Computed values

Formula & Symmetry & Functional & Result \\
\hline
La$_{3}$Pt$_{4}$As$_{4}$ & Immm & r2SCAN & theoretical band gap with SOC 0.00 eV \\
Cs3La3PuO8 & R-3m & r2SCAN shifted to the HSE06 gap & n$_{o}$(589 nm) 1.89; refractive index at 589 nm for light polarized along c 1.78 \\
NaScSiS4 & P21/m & HSE06 & theoretical minimum direct band gap 3.01 eV; theoretical band gap with SOC 2.94 eV \\
AgV$_{3}$O$_{8}$ & P2$_{1}$/m & r2SCAN & non-SOC r2SCAN band gap 0.94 eV \\
EuH$_{2}$ & Pnma & r2SCAN & hole effective mass along the c axis 20 m₀; hole effective mass along a 35 m₀; hole eff. mass (b direction) 36 m₀ \\
CaCuF$_{6}$ & R$\bar{3}$m & r2SCAN & theoretical band gap of the insulating spin channel 1.24 eV \\
La4CoCu & P21/m & r2SCAN & V$_{zz}$(Co) 7.70 ×10²¹ V/m²; Co-site field-gradient asymmetry parameter 0.76; absolute value of the nuclear quadrupole coupling constant of cobalt 78.2 MHz; highest-frequency Co NQR line 15.7 MHz; V$_{zz}$(Cu) 4.55 ×10²¹ V/m²; Cu-site field-gradient asymmetry parameter 0.34 \\
MnNi$_{2}$Pt$_{8}$ & C2/m & r2SCAN & DOS at E$_{F}$ with SOC 0.86 per eV per atom; E$_{coh}$ (SOC) 5.07 eV/atom \\